Tl4V2O7 in P-3m1
functional: evGW0 from r2SCAN
minimum direct band gap (evGW0): 4.54 eV

strontium polonide in Fm-3m
functional: HSE06, on the structure from r2SCAN+rVV10
HSE06 electronic dielectric constant: 6.14